Calculated properties

Task: estimate the harmonic transition-state theory on optB88-vdW//rev-vdW-DF2 result for the reaction Ru(C2H5)Cl(CO)3* → RuCl(CO)3* + C2H5* on Al-terminated RuAl(100) (remark: the same calculation in rev-vdW-DF2 missed its lab check on barriers).
Answer: 200 °C forward rate constant, log10(k/s⁻¹) 7.6, 300 °C forward rate constant, log10(k/s⁻¹) 8.7, 400 °C forward rate constant, log10(k/s⁻¹) 9.5 and log10 of the reverse rate constant in s⁻¹ at 300 °C, per site at unit coverages 1.5

Q: What does r2SCAN on r2SCAN+rVV10 geometries give for an O atom (in Cl2MoO; bonded to Mo, and to Al of the surface) of the adsorbed product of the step MoO2Cl2 → MoOCl2* + O* on adsorbate-free Al(111) (at a coverage of 0.91/nm²) (remark: the product may have lower forms)?
A: The Bader charge on O in the ground state is -1.25 e, the net Bader charge of the core-ionized oxygen atom, core-hole charge included is -0.82 e and the number of electrons gained by the adsorbate on core-hole formation from Bader analysis, which overestimates the charge transfer is 0.79.

Q: What does DFT-PBEsol give for D023 zirconium trialuminide (Al3Zr-type structure) (remark: not checked against measurements)?
A: The dimensionless electron–phonon coupling λel-ph is 0.172, the transport e-ph coupling strength in the a direction, λtr,a is 0.177, the c-axis transport electron–phonon coupling constant is 0.185 and the logarithmic mean phonon energy, ω_log is 26.1 meV.

Q: What does r2SCAN+rVV10 give for one In atom on free-standing monolayer 1H-WSe2 with two Se vacancies, one in each face and as close as they can be (where it lands, in a periodic sheet of 79 atoms)?
A: The absolute HOMO level on the vacuum scale, atom side is -4.60 eV and the E_LUMO vs. vacuum level on the side with the atom is -4.18 eV.

Q: What does r2SCAN+rVV10 give for a single Ir atom on free-standing graphene with a double vacancy in its 555-777 reconstruction (TS for passing through the sheet) (remark: the spin state depends on the k-mesh)?
A: The Hirshfeld spin population of Ir, N↑ − N↓ is 0.07 μB and the total magnetic moment is 0.96 μB.

Task: estimate the scalar-relativistic r2SCAN result for an isolated pair of neutral O and Cl atoms (lowest electronic state found, head-on collision, by centre-of-mass energy) (remark: not checked against measurements).
Answer: distance of closest approach at 1000 eV 0.3364 angstrom and distance of closest approach at 3000 eV 0.2048 angstrom

Q: What does r2SCAN+rVV10 give for wurtzite-structure AlN containing 12.5 at.% beryllium and 12.5 at.% germanium relative to total cations (fully relaxed Al36Be6Ge6N48 supercell, one special quasi-random structure)?
A: The theoretical density is 3.644 g/cm³, the effective polar phonon frequency normal to the c axis is 641 cm^-1 and the effective polar phonon frequency parallel to c is 597 cm^-1.

Q: What does transition-state theory on r2SCAN+rVV10 (no better than guessing on published processes) give for the initial uptake of tricarbonyl(trimethylenemethane)ruthenium after the inhibitor trimethoxy(propyl)silane (100 Pa; a full layer wherever it stays) on clean Ru(0001) surface versus an a-SiO2 surface with 4.1 OH groups per nm² (gas-phase precursor at a pressure of 10 Pa) (remark: this method missed its lab check on sticking probabilities; first steps on ideal surfaces, not a film's selectivity; one patch of a glass that a learned potential made; the limits are for a further step that takes 1 s or no time; the reference surface relaxed to a lower form; the slab has a lower form; this approach missed its lab check on selectivity; uptake on Ru(0001) may be too high)?
A: The lower bound on the uptake rate on Ru(0001) relative to that on SiO2 at 250 °C, as log10 is 1.1, the lower bound on the uptake rate on Ru(0001) relative to that on SiO2 at 350 °C, as log10 is 1.0, the upper limit of the common logarithm of the uptake rate on Ru(0001) divided by that on SiO2, 250 °C is 2.6 and the upper limit of the common logarithm of the uptake rate on Ru(0001) divided by that on SiO2, 350 °C is 4.3.

Task: estimate the HSE06 on r2SCAN geometries result for an O atom (bonded to 2 In and 2 Zn; 2.97 Å from the defect) at an O vacancy holding one H (charge +1; as H on metal; the missing O was bonded to 2 In and 1 Ga; nearest metals In at 2.0 Å, Ga at 2.0 Å, In at 2.1 Å, Ga at 3.0 Å and In at 3.5 Å) in low-density amorphous InGaZnO4 (5.24 g/cm³) (remark: such values missed their lab check; a learned potential made the glass).
Answer: nuclear quadrupole coupling constant C_Q of ¹⁷O 3.03 MHz

Task: estimate the LAK result for pašavaite (Pb2Pd3Te2) (crystal structure from r2SCAN, cell edges a, c, b in order of increasing length).
Answer: G/A (ballistic) across (001) 0.155 ×10¹⁵ S/m², G/A (ballistic) across (100) 0.230 ×10¹⁵ S/m², G/A (ballistic) across (010) 0.230 ×10¹⁵ S/m², G/A (ballistic) across (110) 0.237 ×10¹⁵ S/m², G/A (ballistic) across (101) 0.203 ×10¹⁵ S/m² and G/A (ballistic) across (011) 0.205 ×10¹⁵ S/m²

Q: What does hybrid DFT (HSE06) give for an O vacancy with added H near the interface of amorphous Al2O3 on amorphous InGa3Zn2O8 (5.2 Å into the amorphous Al2O3 from interface 1) (remark: one site in one model; the passivant doesn't stay bonded at the defect; this method missed its lab check)?
A: The 27Al isotropic hyperfine interaction at the main spin-bearing atom, charge state +2 is 549.4 MHz.

Task: estimate the RPBE//rev-vdW-DF2 result for the reaction Al(CH3)(Cp)* → Al(CH3)* + (Cp)* on Al-terminated Al3Ta(110) (remark: the saddle has no imaginary mode on a rigid slab).
Answer: activation barrier relative to the adsorbed reactant 0.20 eV

Task: estimate the r2SCAN+rVV10 result for the removal of one surface atom as SiCl(g) on Si0.5Ge0.5(100), with OH on each dimer's Si and H on its Ge, on alternate sides of the row, after replacing 2.4 OH per nm² by Cl (simulation cell with a 1.23 nm² cross-section parallel to the surface) (remark: not checked against measurements; an upper bound; one random arrangement of the alloy).
Answer: removal energy of the most easily removed site found, with surface species providing any ligands 5.75 eV

Task: estimate the ωB97M-V//ωB97X-D3(BJ) result for the gas-phase dissociative ionization e⁻ + CoHCl → CoH⁺ + Cl + 2 e⁻ (remark: not checked against measurements).
Answer: thermochemical threshold at 0 K 12.00 eV

Task: estimate the r2SCAN+rVV10 result for the ligand transfer O* + SF4 → O-SF3* + F*, which hands F to a top Co atom (originally bonded to 5 O) on clean CoO(100) (simulation cell with a 1.42 nm² cross-section parallel to the surface) (remark: a surface atom is also pulled from its site).
Answer: ZPE correction to the activation energy from the adsorbed state 0.00 eV and ZPVE correction to the adsorption energy before reaction 0 eV

Task: estimate the LAK on r2SCAN geometries result for an O atom (bonded to 2 In and 1 Ga at 1.82 to 2.15 Å) in amorphous In-Ga-O with In:Ga = 3:1 (quenched, defect-free, sample ID 3) (remark: such values missed their lab check; a learned potential made the glass).
Answer: nuclear quadrupole coupling constant C_Q of ¹⁷O 4.99 MHz